* B₄W₄Zn (space group Immm): GGA-PBE mean atomic volume 10.9 Å³/atom